Computed values

Crystal  Symmetry  System  Theory  Remark  Result
Ca₃SbBO₃  P6₃/mmc, no. 194  lithium atom occupying a calcium lattice site, 4f (1/3, 2/3, z) with z = 0.61  r2SCAN with HSE06 band edges  further charges may be stable  unpaired electron number in the q = 0 state 1; unpaired electron number in the q = -1 state 0.00
Pb₂BO₃Br  P321, no. 150  beryllium atom occupying a boron lattice site  r2SCAN with HSE06 band edges  further charges may be stable  unpaired electron number in the q = 0 state 1; unpaired electron number in the q = -1 state 0.00
ordered AgTe₀.₅S₁.₅  Cc, no. 9  tellurium-site vacancy  r2SCAN with HSE06 band edges  further charges may be stable  unpaired electron number in the q = +2 state 0.00; unpaired electron number in the q = +1 state 1; unpaired electron number in the q = 0 state 0.00; unpaired electron number in the q = -2 state 0.00; unpaired electron number in the q = -3 state 1; unpaired electron number in the q = -4 state 0.00
SrAl2S4  Fddd  Mn on Al's site, site 32h at 0.08 0.3 0.25  r2SCAN with HSE06 band edges  further charges may be stable  unpaired electron number in the q = +1 state 3; unpaired electron number in the q = 0 state 4; unpaired electron number in the q = -1 state 5
MoZnTeO₆  P2₁2₁2, no. 18  antisite molybdenum on the tellurium sublattice  r2SCAN+rVV10 with HSE06 band edges  further charges may be stable  unpaired electron number in the q = +2 state 0.00; unpaired electron number in the q = +1 state 1; unpaired electron number in the q = 0 state 2; unpaired electron number in the q = -1 state 3
ordered AgIn₀.₅Al₀.₅O₂  P3̄m1, no. 164  silver-site vacancy  r2SCAN with HSE06 band edges  further charges may be stable  unpaired electron number in the q = 0 state 1; unpaired electron number in the q = -1 state 0.00
AgMgAsO4  I-4  N on O's site  r2SCAN with HSE06 band edges  further charges may be stable  unpaired electron number in the q = 0 state 1; unpaired electron number in the q = -1 state 0.00
orthorhombic lanthanum scandium oxide  -  scandium self-interstitial  r2SCAN with HSE06 band edges  -  unpaired electron number in the q = +3 state 0.00; unpaired electron number in the q = +2 state 1; unpaired electron number in the q = +1 state 0.00; unpaired electron number in the q = 0 state 1; unpaired electron number in the q = -1 state 0.00